r²SCAN gives La2N4P (Pnma) a mean Bader basin volume (La) of 18.5 Å³, a mean Bader basin volume (P) of 3.4 Å³ and a mean Bader basin volume (N) of 14.6 Å³.

r2SCAN + SOC predicts that Ge2K3LuO7 (P63/mmc) has a r2SCAN gap with the coupling of 3.74 eV.

r²SCAN gives Na2ZnSbH (P21/m) an electrons per atom (filled shells, H 1s) of 1.6 and a band centre from the valence band top (filled shells, H 1s) of -3.88 eV.

r²SCAN gives Ge2Ni5Y (Immm) a volume of 13.8 Å³/atom.

r²SCAN gives La2YPt4Ga3 (P-4m2) a unscreened plasma energy of free electrons of 3.86 eV, a least unscreened plasma energy over polarisations of 2.40 eV, a lowest plasmon of 13.12 eV, a plasmonic quality −ε1/ε2 at 633 nm of 0.12, a sunlight absorbed by an opaque piece of 44 % and a daylight through a 10 nm film of 34 %.

HSE gives Cu2IrO6 (Pnnm) a calculated band gap of 0.00 eV.

r²SCAN gives MgPd2Zn2 (P4/mbm) an interband ε2 (0.5 eV) of 52, an interband ε2 (0.75 eV) of 38, an interband ε2 (1 eV) of 24, an interband ε2 (1.25 eV) of 15, an interband ε2 (1.5 eV) of 16 and an interband ε2 (2 eV) of 8.3.

r2SCAN+rVV10 shifted to the HSE06 gap predicts that Cs2NaLiTe2 (Ibam) has a refractive index at long wavelengths of 2.09, an electronic permittivity of 4.37, a refractive index at 589 nm of 2.22, a birefringence at long wavelengths of 0.005, a birefringence at 589 nm of 0.012 and a Abbe number of 11.